Simulation summary

r2SCAN ΔSCF on r2SCAN+rVV10 geometries predicts that a C atom (in C6H10; bonded to 2 C, and to C of the surface) of reacted 3-hexyne (turned into C7H13 (with CH3 from the slab, on Si)) on a-SiO2 terminated by OSi(CH3)3 (2.1 nm⁻²) and OH (2.1 nm⁻²) (adsorption density 0.69 nm⁻²) (remark: not checked against measurements; one small patch, and a learned potential made the glass; the surface is metastable, as it has a lower form; other products may be lower) has a core-level C 1s binding-energy shift (relative to C bonded to 2 C in gaseous hexyne) of -0.58 eV, an initial-state part of the C 1s shift (relative to C bonded to 2 C in gaseous hexyne) of 0.63 eV and a final-state (screening) part of the C 1s shift (relative to C bonded to 2 C in gaseous hexyne) of -1.21 eV.
PBEsol ΔSCF on r2SCAN+rVV10 geometries gives a C atom (in C7H12HfNO; bonded to H, 2 C and Hf; one of 5 alike) of the adsorbed product of the step O-Hf(C5H5)(NMe2)2* + H2O → O-Hf(C5H5)(NMe2)(OH)* + HNMe2 (earlier: HfCp(NMe2)3 binds at O-H and loses NMe2 as HNMe2) on hydroxylated monoclinic HfO2(001), with 7.6 bridging OH per nm² (coverage 0.95 per nm²) (remark: not checked against measurements; the product may have lower forms) a ΔEB(C 1s) vs. C bonded to H, 2 C and Hf in HfCp(NMe2)3(g) of -0.03 eV.
r2SCAN ΔSCF on r2SCAN+rVV10 geometries gives a C atom (bonded to H and 2 C, and to Ru of the surface; C-C 1.44 Å, C-surface Ru 2.17 Å; one of 2 alike) of intact adsorbed PhSH on clean Ru(0001) surface (adsorption density 0.99 nm⁻²) (remark: not checked against measurements; at best metastable, as a reacted form is lower) a core-level C 1s binding-energy shift (relative to C bonded to H and 2 C in gaseous PhSH, C-C 1.39 Å, the higher in binding energy of 2 such, after adding the adsorbate-free surface's work function) of -1.03 eV, an initial-state part of the C 1s shift (relative to C bonded to H and 2 C in gaseous PhSH, C-C 1.39 Å, the higher in binding energy of 2 such, after adding the adsorbate-free surface's work function) of 1.68 eV and a final-state (screening) part of the C 1s shift (relative to C bonded to H and 2 C in gaseous PhSH, C-C 1.39 Å, the higher in binding energy of 2 such, after adding the adsorbate-free surface's work function) of -2.71 eV.
r2SCAN ΔSCF on r2SCAN+rVV10 geometries predicts that a C atom (bonded to 4 C) of intact adsorbed dicobalt hexacarbonyl tert-butylacetylene on hydroxylated monoclinic ZrO2(-111), with 4.5 bridging OH per nm² (coverage 0.75 per nm²) (remark: not checked against measurements; at best metastable, as a reacted form is lower; less sure, as electrons probably drifted into a level that the hole pulls down) has a core-level C 1s binding-energy shift (relative to C bonded to 4 C in gaseous CCTBA) of -0.64 eV and a final-state (screening) part of the C 1s shift (relative to C bonded to 4 C in gaseous CCTBA) of -0.76 eV.